Calculated properties

r2SCAN molecular dynamics gives one impact of a neutral 15 eV He atom on clean W(100) (incident along the normal, on a line that passes 1.86 Å from W at the top and 1.99 Å from W at the top, slab at 0 K) (remark: one trajectory, not a mean) a kinetic energy of the remaining atoms at the end of the simulation (125 fs) of 1.94 eV, a net potential energy gained by the end of the 125 fs simulation of 1.43 eV and an energy lost to the surrounding solid (modeled as damping) by the end of the simulation at 125 fs of 0.23 eV.
r2SCAN molecular dynamics predicts that one impact of a neutral 4 eV Xe atom on clean Pt(111) (incident angle 45° (0° = normal), undeflected path 1.84 Å from one Pt and 1.91 Å from a second, both in the topmost layer, sample at 0 K) (remark: one trajectory, not a mean) has a kinetic energy of the remaining atoms at the end of the simulation (527 fs) of 0.53 eV, a net potential energy gained by the end of the 527 fs simulation of 0.51 eV and an energy lost to the surrounding solid (modeled as damping) by the end of the simulation at 527 fs of 0.46 eV.
r2SCAN molecular dynamics predicts that one impact of a neutral 12 eV He atom on p(2×2)-reconstructed clean Si(100) with buckled dimers (incident along the normal, aimed at a point 0.1 Å from the middle of the widest gap between the top atoms, on a line that passes 2.00 Å from Si 1.4 Å below the top and 0.10 Å from Si 2.7 Å below the top, slab at 0 K) (remark: one trajectory, not a mean) has a kinetic energy of the remaining atoms at the end of the simulation (100 fs) of 2.27 eV, a net potential energy gained by the end of the 100 fs simulation of 1.85 eV and an energy lost to the surrounding solid (modeled as damping) by the end of the simulation at 100 fs of 0.04 eV.